Task: estimate the HSE06 on r2SCAN geometries result for silicon carbide (SiC) (F$\bar{4}$3m) ((001)[100] shear loading, all other σ$_{ij}$ = 0) (remark: on a coarse k-mesh that may miss the band edges).
Answer: bandgap at the r2SCAN peak stress 0.00 eV

Task: estimate the HSE06 on r2SCAN geometries result for hafnia (HfO$_{2}$) (Pca2$_{1}$) (polar orthorhombic structure with a > c > b, pulled along [001], all other stress components relaxed to zero) (remark: on a coarse k-mesh that may miss the band edges).
Answer: bandgap at the r2SCAN peak stress 5.64 eV

Q: What does r²SCAN give for boron arsenide (BAs) (F$\bar{4}$3m) (constant hydrostatic P = 8 GPa, tension ∥ [100], other σ$_{ij}$ relaxed, σ and ε referenced to the state under P alone) (remark: on a coarse k-mesh that may miss the band edges)?
A: The bandgap at the r2SCAN peak stress is 0.00 eV.

Task: estimate the HSE06 on r2SCAN geometries result for an ordered alloy with Ga substituting for 1 of 16 Ge atoms in germanium (Ge) (Fd$\bar{3}$m) (Ge$_{15}$Ga (F$\bar{4}$3m), uncharged cell, pure shear stress on (111) along [11$\bar{2}$], other stresses zero) (remark: on a coarse k-mesh that may miss the band edges).
Answer: band gap at the r2SCAN peak stress (highest occupied to lowest unoccupied level, zero if the solute adds carriers) 0.00 eV